Simulation summary

- one adsorbed Nb atom on the bare (100) surface of MgO: r2SCAN+rVV10 distance to the nearest O atom (at the easiest hop's saddle) 2.55 Å, height above the clean surface's outermost atom (at the easiest hop's saddle) 2.20 Å, Bader charge (at the easiest hop's saddle) -0.03 e, magnitude of its Hirshfeld spin moment (at the easiest hop's saddle) 4.28 μB
- a single Ni adatom on bare wurtzite ZnO(10-10): r2SCAN+rVV10 (remark: the adatom is metastable, as it's lower once it enters or rearranges the surface) distance to the nearest O atom (at its lowest site) 1.96 Å, height above the clean surface's outermost atom (at its lowest site) 1.24 Å, Bader charge (at its lowest site) 0.45 e, magnitude of its Hirshfeld spin moment (at its lowest site) 1.43 μB